Computed values

When a surface O atom (bonded to Si, and to Si of the adsorbate; 2.5 Å below the adsorbate-free surface's top heavy atom) beside reacted trisilylamine (split into H6NSi2 (on Si) and SiH3 (on O)) on dried amorphous SiO2, with strained, exposed Si and 1.4 free OH per nm² (coverage 0.69 per nm²) is calculated with r²SCAN on r²SCAN+rVV10 geometries (remark: one small patch, and a learned potential made the glass; the surface is metastable, as it has a lower form; other products may be lower), the ground-state q_Bader(O) is -1.63 e and the final-state partial charge on O from Bader analysis, including the charge of the core hole is -0.92 e.
When an O atom (bonded to 1 In, 1 Ga and 2 Zn at 1.91 to 2.17 Å) in amorphous InGaZnO4 of low density (5.24 g/cm³) (defect-free, quenched sample 6) is calculated with r²SCAN with semicore states (remark: such values missed their lab check; a learned potential made the glass; the sign means little, as η is near 1), the ¹⁷O NMR quadrupolar coupling parameter C_Q is 2.80 MHz.
When the removal of one surface atom as SiBr(g) on clean p(2×2)-reconstructed Si(100) surface with asymmetric (buckled) dimers after uptake of 0.8 HBr/nm² (simulation cell with a 1.18 nm² cross-section parallel to the surface) is calculated with r²SCAN+rVV10 (remark: not checked against measurements; an upper bound), the ΔE_removal at the most favorable site found, with any ligands drawn from the surface is 6.26 eV.